Simulation summary

RPBE//rev-vdW-DF2 predicts that a MeCp adlayer on the Ir(211) surface (lateral cell area: 1.82 nm²) (remark: not checked against measurements; a forced packing, past saturation) has an adlayer formation energy per adsorbate at 3.8/nm², with gaseous CH$_{4}$ and H$_{2}$ as reference states of 7.27 eV and an adlayer formation energy per adsorbate at 4.4/nm², with gaseous CH$_{4}$ and H$_{2}$ as reference states of 8.17 eV. r2SCAN+rVV10 predicts that an unsupported slab model of β-Ga$_{2}$O$_{3}$(100) built from 6 cation layers of the C2/m crystal (2×1 slab with HF adsorbed on both sides, 2 per 35 Å² on each, indexed to a 12.2 × 3.0 × 5.8 Å cell) (remark: not checked against measurements) has an average bond distance in metal layer 1 counting inward from the surface (mean of top and bottom) of 1.901 Å, an average bond distance in metal layer 2 counting inward from the surface (mean of top and bottom) of 1.931 Å and an average bond distance in metal layer 3 counting inward from the surface (mean of top and bottom) of 1.929 Å. r2SCAN+rVV10 predicts that the reaction O-H* + GaMe3 → O-GaMe2* + CH4 (first ligand exchange) on hydroxylated α-Al$_{2}$O$_{3}$ substrate, (0001) face, bridging OH site density 15.3 nm⁻² (lateral cell area of 1.37 nm²) (remark: not checked against measurements) has a pre-reaction adsorption energy, negative when bound of -1.20 eV, a net reaction energy including product desorption, from separated reactants to separated products of -1.14 eV, a ΔE$_{rxn}$ from the separated reactants to the separated products, at the most favourable site found of -1.52 eV, an E(adsorbed products) − E(separated reactants), before desorption of -1.34 eV and an energy cost of desorbing the gaseous product from the surface of 0.20 eV. r²SCAN predicts that model 2 of the a-SiO$_{2}$/a-InGaZnO$_{4}$ interface with a nearby O vacancy and added Cl (1.2 Å from interface 1 on the amorphous InGaZnO$_{4}$ side) (remark: one site in one model; shallow levels aren't counted) has a stable charge state across the a-InGaZnO$_{4}$ band gap of 1 e. r2SCAN+rVV10 gives the reaction O(surface) + 2 HBr(g) → 2 Br(surface) + H2O(g) on initially bare wurtzite ZnO(10-10), after replacing 1.5 O per nm² by 2 Br each (1.34 nm² cell) (remark: not checked against measurements) an integral reaction energy at this coverage, averaged from zero coverage of -2.80 eV and a mean ΔE$_{rxn}$ from 0.7 nm⁻² up to this coverage of -2.82 eV. BEEF-vdW on rescaled rev-vdW-DF2 geometries predicts that B in place of one Ni atom 0.3 Å below the Ni/Si-terminated NiSi(111) surface (axes b < a < c) (remark: the same calculation in rev-vdW-DF2 missed its lab check on pure metals) has a B_Ni defect formation energy with chemical potentials from gas-phase BH$_{3}$ minus 3/2 H$_{2}$ for B and the ferromagnetic elemental solid for Ni of 1.07 eV and a ΔE$_{seg}$ (this site minus the equivalent site at 4.0 Å depth) of -0.59 eV. LAK ΔSCF on r2SCAN geometries predicts that a Ga atom (neighbours O at 1.85, 1.89 and 1.94 Å; H at 1.54 Å; nearest metal Ga at 2.99 Å; 1.54 Å from the defect) at an O vacancy holding one H (charge +1; as H on metal; the missing O was bonded to 1 In and 2 Ga; nearest metals Ga at 2.1 Å, Ga at 2.4 Å, In at 2.7 Å, Zn at 3.2 Å and Zn at 3.2 Å) in amorphous multicomponent oxide with In, Ga and Zn cations in a mole ratio of 2:1:2 (remark: not checked against measurements; a learned potential made the glass; without the cell's charged background, about 0.2 eV higher per unit of positive charge) has a XPS chemical shift ΔE$_{b}$ of the Ga 2p level relative to its mean in the defect-free film of 0.18 eV. r2SCAN+rVV10 gives a free-standing (-111) film of 5 cation layers cut from monoclinic (P21/c) ZrO2 (with 3 HCl taken up on each face per 44 Å² cell) (remark: not checked against measurements; sensitive to the arrangement of H; the k-mesh can miss a band edge) an E$_{vac}$ − E$_{CBM}$(bulk) averaged over both faces of 4.63 eV. PBE0-D3(BJ)/SMD//B3LYP-D4 predicts that the aqueous cleavage of the Si-O bond of Si(OH)-O at a corner of the cube Si8O12, whose other corners bear H (a cluster model of SiO2) by H3PO4 (microsolvated by 3 extra waters, 1 mol/L etchant, associative route) (remark: this method missed its lab check) has a Gibbs energy change ΔG for forming the prereaction complex from the separated reactants at 25 °C of 10.1 kJ mol⁻¹, a first transition-state free energy referenced to the reactants at infinite separation (silicon–oxygen bond formation, 25 °C) of 62.9 kJ mol⁻¹, a Gibbs free energy of the intermediate (adduct) relative to the separated reactants at 25 °C of 58.2 kJ mol⁻¹, a free energy at 25 °C of the transition state TS2 for Si–O cleavage with 2-fold H transfer relative to the reactants at infinite separation of 80.6 kJ mol⁻¹ and a G(product complex) − G(separated reactants) at 25 °C of 21.3 kJ mol⁻¹. r2SCAN+rVV10 gives the reaction O-H* + O-Hf(MeCp)2(OMe)* → (O)2Hf(MeCp)2* + MeOH (later ligand exchange; following O-H* + Hf(MeCp)2Me(OMe) → O-Hf(MeCp)2(OMe)* + CH4; the grafted Hf is bonded to one O of the surface) on amorphous SiO$_{2}$ with 4.1 OH groups per square nanometer (lateral cell area of 1.45 nm²) (remark: one patch of a glass that a learned potential made) a d(H–O) at the TS (bond formed) of 1.24 Å, a d(Hf–O) at the TS (bond formed) of 2.55 Å, a d(O–H) at the TS (bond cleaved) of 1.14 Å, a d(Hf–O) at the TS (bond cleaved) of 2.15 Å and a lower limit of the transition-state imaginary frequency of 112 1/cm. PBEsol ΔSCF on r2SCAN+rVV10 geometries predicts that a C atom (in C4FeO4; bonded to O and Fe; one of 2 alike) of reacted Fe(CO)5 (split into C4FeO4 (on Cu) and CO (on Cu)) on clean (111) surface of copper (adsorbed at an areal density of 1.14/nm²) (remark: its lab check passed, but had no case like this; other products may be lower) has a C 1s core-level binding energy (CLBE, Fermi-level reference, aligned to one measured peak) of 286.07 eV. HSE06 ΔSCF on r2SCAN geometries gives an O atom (neighbours Ga at 1.83 Å (which has 4 O), Ga at 1.84 Å (4 O), In at 2.25 Å (6 O); 2.84 Å from the defect) at interstitial H (charge -1; as H on metal; nearest metals In at 1.7 Å, Zn at 2.5 Å, Ga at 2.7 Å, Ga at 2.7 Å and Ga at 3.6 Å) in amorphous InGaZnO4 (cooled at 3 K/ps) (remark: not checked against measurements; a learned potential made the glass; usually not the lowest form at this charge; includes a lasting rearrangement of the glass; without the cell's charged background, about 0.2 eV higher per unit of positive charge) a XPS chemical shift ΔE$_{b}$ of the O 1s level relative to its mean in the defect-free film of -0.65 eV.